Computed values

[r²SCAN] Tl2HgHfSe4 [C2/c]: calculated direct band gap = 0.69 eV